Computed values

At the level of a mean-field microkinetic model on r2SCAN+rVV10//rev-vdW-DF2 (worse than guessing on published processes), thermal ALD of TiSi2 on Si/Ti-terminated C54-TiSi2(131) (axes a < b < c) from Ti(CH3)2Cp2, then SiH2Cl2 (doses: 10 Pa for 2 s then 100 Pa for 10 s, with 5 s purges) (remark: this model missed its lab check; the model has no sink for the precursor's carbon, so any that stays limits growth; saturation is unsure, as dense layers rebuild the surface; no growth of TiSi2, with solid C favoured; that may be false, as this functional puts deposition too far uphill) shows a net Si growth per cycle (100 °C) of 0.0084 atoms/nm², a net Ti growth per cycle (100 °C) of 0.00 atoms/nm², a net Si growth per cycle (200 °C) of 0.00 atoms/nm², a net Ti growth per cycle (200 °C) of 0.00 atoms/nm², a net Si growth per cycle (400 °C) of 0.00 atoms/nm² and a net Ti growth per cycle (400 °C) of 0.00 atoms/nm².